DFT results

Mg2OsH6 (space group Fm-3m), +1.5% biaxial strain in the (111) plane by GGA-PBEsol (remark: without LO-TO splitting) -> highest-frequency Γ mode without LO–TO splitting 2083 cm-1
Bi3Ca6Br2Cl (space group P31m) by PET-OMAD-S (machine-learned potential) (remark: without LO-TO splitting) -> highest-frequency Γ mode without LO–TO splitting 214 cm-1
Pd2MnSb (space group P4/mmm), ordered, space group P4/mmm, 67% unlike pairs by GGA-PBE -> net magnetization 1.03 μB per atom; vs experiment: Pd2MnSb (L21): saturation moment per atom 1.1 μB (spontaneous magnetisation at 4.2 or 5 K)
orthorhombic PtSi (space group Pnma), +1% uniaxial strain along [001] by PET-OMat-S (machine-learned potential) -> strain energy per atom 0.921 meV atom⁻¹, uniaxial normal stress (compression negative) 1.915 GPa